Q: What does r²SCAN give for Pd<sub>i</sub> in B4 ZnO?
A: The Bader charge of the Pd atom (defect charge +3) is 1.02 e, the Bader charge of the Pd atom (defect charge +1) is 0.37 e and the Bader charge of the Pd atom (defect charge 0) is 0.00 e.

Task: estimate the PBE0-D3(BJ)//ωB97X-D3(BJ) result for an intermediate of the gas-phase ligand exchange NbF5 + AlH3 → NbHF4 + AlH2F (singlet, with both the old and the new bonds) (remark: not checked against measurements).
Answer: enthalpy at 298 K relative to the separated reactants -120.2 kJ/mol

Task: estimate the HSE06 + Boltzmann transport with a constant mean free path result for Au2Al (space group Pnma) (r2SCAN structure, axes b < a < c) (remark: the same calculation in r2SCAN missed its lab check).
Answer: apparent carrier density from the size of the mean Hall coefficient at 295 K 2.40 ×10²² cm⁻³ and Hall mobility at 295 K per nm of mean free path 1.75 cm²/(V s)

Task: estimate the harmonic transition-state theory on r2SCAN+rVV10//rev-vdW-DF2 result for the reaction SiH2I2* → SiHI2* + H* on Si-terminated TiSi(210) (axes b < c < a) (remark: the same calculation in rev-vdW-DF2 missed its lab check on barriers; a bond is so stretched that an adsorbate may be little more than its pieces; it probably has a faster way to split).
Answer: log10 of the backward rate constant in s⁻¹ (300 °C, per site at unit coverages) 10.0

Q: What does r2SCAN on r2SCAN+rVV10 geometries give for a (11-20) slab in vacuum with 10 cation layers cleaved from bulk wurtzite GaN (space group P6_3mc) (HF uptake: 3 per 29 Å² per face) (remark: not checked against measurements)?
A: The surface energy (mean of both faces, relative to the crystal and free HF at 0 K) is -1.29 J/m2, the energy relative to the bulk wurtzite (P63mc) phase and free HF at 0 K is -231.2 meV per cation and the energy change from the bare film (per HF taken up, negative if favorable) is -1.940 eV.

Q: What does r2SCAN-D4//ωB97X-D3(BJ) give for gaseous IrCp(thf)⁻ (quartet, in loosely held pieces, anion of: (cyclopentadienyl)(tetrahydrofuran)iridium) (remark: a ground state's spin is unsure)?
A: The electronic energy of the doublet relative to the quartet is 0.05 eV.

Q: What does r2SCAN+rVV10 give for the band of the Si-H stretch of SiH bonded to four Si (one mode per cell) at the reacting site after the step SiH3CH3(g) → SiH2CH3* + H* (at an adatom and the nearest rest atom (bare Si and bare Si)) on clean Si(111)-2×2 with adatoms (1.5 nm² cell) (remark: the product may have lower forms)?
A: The mean length of the stretching bonds is 1.499 Å and the Cartesian force constant between the bond's two atoms (along the bond) is 15.7 eV/Å².

Task: estimate the HSE06 on r2SCAN geometries result for a Ga atom (bonded to 4 O; 2.98 Å from the defect) at interstitial H (charge +1; as a hydroxyl; nearest metals Zn at 2.4 Å, Zn at 2.6 Å, In at 2.7 Å, Ga at 3.0 Å and In at 3.0 Å) in amorphous InGaZnO<sub>4</sub> quenched at 270 K/ps (remark: such values missed their lab check; a learned potential made the glass; includes a lasting rearrangement of the glass).
Answer: quadrupole coupling C_Q of ⁷¹Ga -23.2 MHz

Q: What does RPBE-D3//r2SCAN+rVV10 give for butanal adsorbed on amorphous SiO2 with 2.1 OSiMe3 and 2.1 OH per nm² (coverage 0.69 per nm², reacted: C5H11O (with CH3 from the surface, on Si)) (remark: not checked against measurements; one small patch, and a learned potential made the glass; the surface is metastable, as it has a lower form; other products may be lower)?
A: The reactive adsorption energy from the gas (negative if exothermic) is -1.57 eV.

Task: estimate the r2SCAN+rVV10 result for wurtzite Al0.67Sc0.33N with Lu on 12.5% of the cation sites (stress-free, one quasi-random Al26Sc16Lu6N48 cell).
Answer: effective coordination number of Al 3.9, mean bond length of Al 1.914 Å, effective coordination number of Sc 4.0, mean bond length of Sc 2.094 Å, effective coordination number of Lu 4.1 and mean bond length of Lu 2.174 Å

Task: estimate the r2SCAN+rVV10 result for the etch step *AlF + *N + HF(g) + H2O(g) → *AlF-F + *N-H + H2O(g) (HF splitting its H-F bond over AlF and N, with H2O as the proton's relay) on AlN(0001), with three F for every four top Al atoms (initial bonds (Å) of one N at the site: Al 1.91, Al 1.93, Al 1.94, Al 1.95, cell area (nm²): 1.00) (remark: not checked against measurements; a higher saddle may lie on the way; a lower path may exist; other bonds change too; the polar slab has an unscreened field; the product isn't quite the equation's; the saddle covers only a later part of the step; the saddle covers only part of the step).
Answer: reverse barrier (from the adsorbed products) 1.84 eV

Task: estimate the r2SCAN+rVV10 result for a surface Ti atom (bonded to 5 N, and to N of the adsorbate; level with the adsorbate-free surface's top heavy atom; one of 2 alike) beside the adsorbed product of the step HfCp(NMe2)3 → Hf(C5H5)(NMe2)2* + NMe2* on bare TiN(100) surface (adsorbed at a surface density of 0.86 × 10¹⁴ per cm²) (remark: the program warned about the relaxation's electronic state; the product may have lower forms).
Answer: shortest bond length Ti-N 2.07 Å, longest bond length Ti-N 2.20 Å and bond length Ti-N (to the adsorbate) 2.28 Å

Task: estimate the RPBE//rev-vdW-DF2 result for splitting of chemisorbed or physisorbed Al(CH<sub>3</sub>)<sub>2</sub>ClI into Al(CH<sub>3</sub>)ClI* + CH<sub>3</sub>* on aluminum-terminated θ-CuAl<sub>2</sub>(001).
Answer: activation barrier from the adsorbed reactant 0.39 eV

Task: estimate the unimolecular rate theory on ωB97M(2)//PBE0-D3(BJ) result for gaseous Al(CH3CH(CH2)CH3)2(acac) (10 Pa in 100 Pa of N2, acac: acetylacetonate) (remark: the same calculation in ωB97M-V missed its lab check on main-group rates).
Answer: log10 of the total one-step unimolecular decomposition rate in s⁻¹ (100 °C) -15.7, log10 of the total one-step unimolecular decomposition rate in s⁻¹ (200 °C) -9.5, log10 of the total one-step unimolecular decomposition rate in s⁻¹ (300 °C) -5.4, log10 of the total one-step unimolecular decomposition rate in s⁻¹ (400 °C) -2.5 and temperature at which the total one-step unimolecular decomposition rate reaches 0.01 s⁻¹ 420 °C

Q: What does r²SCAN give for an O atom (bonded to 3 In and 1 Zn; 3.06 Å from the defect) at an O vacancy holding two H (charge 0; as two H on metals; the missing O was bonded to 2 In and 2 Zn; nearest metals In at 2.2 Å, In at 2.2 Å, Zn at 2.6 Å, Zn at 3.1 Å and In at 3.7 Å) in amorphous In-Ga-Zn oxide (In:Ga:Zn = 2:1:2) (remark: not checked against measurements; a learned potential made the glass; with the core hole its sign may differ)?
A: The initial-state O 1s binding-energy shift (relative to its element's mean in the defect-free film) is -0.01 eV and the initial-state O 1s binding-energy shift (relative to the same atom without the defect) is -0.04 eV.

Task: estimate the a collision-limit estimate on CCSD(T)//PBE0-D3(BJ) with Lindemann falloff result for the gas-phase reaction Al(N(CH3)2)2Br → Al(N(CH3)2)Br + N(CH3)2 (remark: not checked against measurements).
Answer: log10 of an upper bound on the rate constant in s⁻¹ (300 °C, in 100 Pa of N2) -14.9

Q: What does r2SCAN+SOC give for ThCr2Si2-type YIr<sub>2</sub>Si<sub>2</sub> (remark: not checked against measurements)?
A: The squared Drude plasma energy (along a) is 14.1 eV² and the squared Drude plasma energy (along c) is 28.8 eV².

Q: What does ωB97M-V/SMD//B3LYP-D4 with 12 explicit outer waters plus a DLPNO-CCSD(T) correction found without them give for the ligand exchange [As(OH)<sub>3</sub>] + Cl⁻ + H⁺ ⇌ [AsCl(OH)<sub>2</sub>] + H<sub>2</sub>O in water (remark: not checked against measurements, and ωB97M-V/SMD's mean absolute error on binding constants is 1.8 log units; a structure keeps a stray imaginary mode)?
A: The log10 of the equilibrium constant at 25 °C is -1.3.

Q: What does LAK on r2SCAN geometries give for an O atom (bonded to 3 In and 1 Zn; 3.79 Å from the defect) at interstitial H (charge +1; as a hydroxyl; nearest metals In at 2.4 Å, In at 2.5 Å, In at 2.6 Å, Ga at 3.1 Å and In at 3.1 Å) in In-Ga-Zn oxide (amorphous, 3:1:1 metal atomic ratio) (remark: such values missed their lab check; a learned potential made the glass)?
A: The quadrupole coupling C_Q of ¹⁷O is 1.88 MHz.

Q: What does B2GP-PLYP-D3(BJ)//ωB97X-D3(BJ) give for the gas-phase ion-pair dissociation e⁻ + CHF<sub>2</sub>CHF → C<sub>2</sub>HF<sub>3</sub>⁺ + H⁻ + e⁻ (parent molecule: 1,2,2-trifluoroethyl radical) (remark: not checked against measurements)?
A: The thermochemical threshold energy at 0 K is 11.24 eV.

Q: What does ωB97M-V//PBE0-D3(BJ) give for the gas-phase reaction SiH3(hmds) → SiH2 + SiMe3(NHSiMe3) (hmds: bis(trimethylsilyl)amido) (remark: not checked against measurements)?
A: The activation enthalpy at 298 K (one step) is 295.6 kJ/mol, the Gibbs energy of activation at 298 K and 1 bar (one step) is 295 kJ/mol, the Gibbs energy of activation at 500 K and 1 bar (one step) is 295 kJ/mol and the Gibbs energy of activation at 700 K and 1 bar (one step) is 294 kJ/mol.

Task: estimate the ωB97M-V/SMD//B3LYP-D4 result for the second transition state in the aqueous cleavage of the Si-H bond of Si(OSiH3)3-H (a cluster model of silicon's native oxide) by HF with HCl (3 further explicit waters, etchant at 1 mol/L, its parts already together, associative path; at this point: Si-H breaks and H transfer).
Answer: Si-H Wiberg bond order (bond to the leaving group) 0.69, intrinsic atomic orbital charge on the central Si 1.68 e and intrinsic atomic orbital charge on the leaving H -0.31 e

Q: What does ωB97M-V/SMD//B3LYP-D4 give for the first transition state in the aqueous cleavage of the Si-Ge bond of Si(OSiH3)(GeH3)2-GeH3 (a cluster model of SiGe under its native oxide) by HF (3 further explicit waters, etchant at 1 mol/L, associative path; at this point: Si-F forms and 2 H transfers)?
A: The Si-Ge Wiberg bond order (bond to the leaving group) is 0.94, the intrinsic atomic orbital charge on the central Si is 0.66 e, the intrinsic atomic orbital charge on the leaving Ge is 0.21 e and the Si-F Wiberg bond order (forming bond) is 0.28.

Task: estimate the r2SCAN+rVV10 on rescaled PBEsol geometries result for the surface step with line direction [010] on the (100) plane of Mo (space group Im-3m) (unreconstructed, monatomic step, from vicinal (701), terrace width 10.9 Å) (remark: rough, as it depends on the slab's thickness; such dipoles came out smaller than the few measured ones).
Answer: step dipole moment per period (positive if it lowers the work function) 0.005 D